Simulation summary

Compound, Case, Theory, Remark, Result
heavily In-doped Si3Ge (P-4m2) with 3.12% substitution on the Ge sublattice (3.8×10²⁰ cm⁻³), "ordered-alloy model without spin-orbit coupling, periodic arrangement of neutral dopant atoms, undoped bulk r2SCAN cell dimensions", HSE06 on r2SCAN geometries, not checked against measurements, valence band edge shift due to doping (lowest split component) -0.395 eV; SW of the lowest VBM sublevel 17 %; doping-induced shift of the second-lowest sublevel of the split valence band edge 0.156 eV; Bloch spectral weight of the second level of the split VBM in order of increasing energy 82 %
InGaZnO4 (space group R3m) doped with 1.4×10²¹ cm⁻³ P on 11.1% of the Zn sites, "layered Ga/Zn ordering, periodically repeated neutral impurities of Cs symmetry, r2SCAN lattice of the pure host crystal, spin-orbit coupling not included", TASK on r2SCAN geometries, "not checked against measurements; the host is distorted throughout the cell; another form is close in energy, and other methods may prefer it; the valence band edge is ill-defined", valence band edge shift due to doping (lowest split component) -0.271 eV; SW of the lowest VBM sublevel 17 %; doping-induced shift of the second-lowest sublevel of the split valence band edge 0.031 eV; Bloch spectral weight of the second level of the split VBM in order of increasing energy 21 %; doping-induced shift of the third-lowest level into which the valence band edge splits 0.245 eV; spectral weight of level 3 (third-lowest in energy) of the split valence band edge 14 %
InGaZnO4 (space group R3m) doped with 1.4×10²¹ cm⁻³ Ge on 11.1% of the Zn sites, "layered Ga/Zn ordering, periodically repeated neutral impurities of Cs symmetry, r2SCAN lattice of the pure host crystal, spin-orbit coupling not included", HSE06 on r2SCAN geometries, not checked against measurements, valence band edge shift due to doping (lowest split component) -0.602 eV; SW of the lowest VBM sublevel 9 %; doping-induced shift of the second-lowest sublevel of the split valence band edge -0.156 eV; Bloch spectral weight of the second level of the split VBM in order of increasing energy 64 %
F-43m ZnSe containing 3.4×10²⁰ cm⁻³ of P_Se defects (1.56% of Se sites), "neutral dopants arranged periodically, fixed undoped r2SCAN cell, without spin-orbit interaction", r²SCAN, not checked against measurements, valence band edge shift due to doping (lowest split component) -0.238 eV; SW of the lowest VBM sublevel 16 %; doping-induced shift of the second-lowest sublevel of the split valence band edge 0.093 eV; Bloch spectral weight of the second level of the split VBM in order of increasing energy 83 %
4H-SiC (P63mc) with Pb on 6.25% of the Si sites (3.0×10²¹ cm⁻³), "periodic array of neutral dopants, site beside 4 C (hexagonal), at the undoped r2SCAN lattice, site symmetry 3m, no spin-orbit coupling", TASK on r2SCAN geometries, "not checked against measurements; another form is close in energy, and other methods may prefer it; the valence band edge is ill-defined", valence band edge shift due to doping (lowest split component) -0.378 eV; SW of the lowest VBM sublevel 42 %; doping-induced shift of the second-lowest sublevel of the split valence band edge 0.329 eV; Bloch spectral weight of the second level of the split VBM in order of increasing energy 50 %
"Zn2SnO4 (P4122):In_Zn 12.5%, 3.1×10²¹ cm⁻³", "charge-neutral periodic doping, site bonded to 4 oxygen atoms, cell fixed to the undoped r2SCAN lattice, dopant site symmetry 2, no spin-orbit interaction", HSE06 on r2SCAN geometries, "not checked against measurements; another form is close in energy, and other methods may prefer it", valence band edge shift due to doping (lowest split component) -0.236 eV; SW of the lowest VBM sublevel 37 %; doping-induced shift of the second-lowest sublevel of the split valence band edge -0.008 eV; Bloch spectral weight of the second level of the split VBM in order of increasing energy 55 %
"In2O3 (cubic, Ia-3) with a substitutional Bi content of 9.5×10²⁰/cm³ (3.12% of In lattice sites)", "charge-neutral periodic doping, site bonded to 6 oxygen atoms, cell fixed to the undoped r2SCAN lattice, dopant site symmetry -3, no spin-orbit interaction", LAK on r2SCAN geometries, "not checked against measurements; another form is close in energy, and other methods may prefer it", valence band edge shift due to doping (lowest split component) -0.044 eV; SW of the lowest VBM sublevel 48 %; doping-induced shift of the second-lowest sublevel of the split valence band edge -0.003 eV; Bloch spectral weight of the second level of the split VBM in order of increasing energy 49 %
F-43m CdTe containing 4.5×10²⁰ cm⁻³ of Cu_Cd defects (3.12% of Cd sites), "regular array of uncharged dopant atoms, r2SCAN+rVV10-optimized cell of the undoped host, spin-orbit effects omitted", LAK on r2SCAN geometries, not checked against measurements, shift of the lowest minority-spin VBM-derived level upon doping -0.382 eV; minority-spin spectral weight of the lowest VBM sublevel 15 %; energy of the second-lowest minority-spin VBM-derived level relative to the undoped VBM 0.143 eV; minority-spin spectral weight of the second-lowest level of the split valence band edge 83 %
InGaZnO4 (space group R3m) doped with 1.4×10²¹ cm⁻³ S on 2.78% of the O sites, "separate Ga and Zn layers, neutral dopants (periodic supercell), site neighbored by 1 Ga and 3 Zn, pristine r2SCAN lattice, site symmetry Cs, spin-orbit coupling excluded", HSE06 on r2SCAN geometries, "not checked against measurements; another form is close in energy, and other methods may prefer it; the valence band edge is ill-defined", valence band edge shift due to doping (lowest split component) -0.220 eV; SW of the lowest VBM sublevel 40 %; doping-induced shift of the second-lowest sublevel of the split valence band edge 0.459 eV; Bloch spectral weight of the second level of the split VBM in order of increasing energy 43 %
"N-substituted 2H-WS2 (P63/mmc, 1% of S replaced, N_N = 3.7×10²⁰ cm⁻³)", "periodically doped bulk layered solid, neutral dopants, cell held at the pristine r2SCAN+rVV10 size and shape, no spin-orbit interaction", r2SCAN on r2SCAN+rVV10 geometries, not checked against measurements, valence band edge shift due to doping (lowest split component) -0.536 eV; SW of the lowest VBM sublevel 12 %; doping-induced shift of the second-lowest sublevel of the split valence band edge 0.103 eV; Bloch spectral weight of the second level of the split VBM in order of increasing energy 86 %
Zn2SnO4 (P4122) with Cl on 6.25% of the O sites (3.1×10²¹ cm⁻³), "periodic array of neutral dopants, site beside 3 Zn and 1 Sn, at the undoped r2SCAN lattice, no spin-orbit coupling", r²SCAN, not checked against measurements, valence band edge shift due to doping (lowest split component) -0.242 eV; SW of the lowest VBM sublevel 15 %; doping-induced shift of the second-lowest sublevel of the split valence band edge -0.164 eV; Bloch spectral weight of the second level of the split VBM in order of increasing energy 8 %; doping-induced shift of the third-lowest level into which the valence band edge splits -0.105 eV; spectral weight of level 3 (third-lowest in energy) of the split valence band edge 28 %
F-43m AlP containing 3.8×10²⁰ cm⁻³ of Si_P defects (1.56% of P sites), "periodic dopant array, charge state q = 0, cell fixed to the undoped r2SCAN lattice, local symmetry -43m, no SOC", TASK on r2SCAN geometries, "not checked against measurements; another form is close in energy, and other methods may prefer it; its carriers are neither clearly free nor bound; the valence band edge is ill-defined", "doping-induced valence-band-edge shift ΔEv for the lowest split component (majority spin) -0.151 eV; spectral weight of the lowest level of the split valence band edge (majority spin) 44 %; doping-induced energy shift of the second-lowest VBM sublevel, majority spin 0.191 eV; majority-spin spectral weight of the second-lowest level of the split valence band edge 55 %"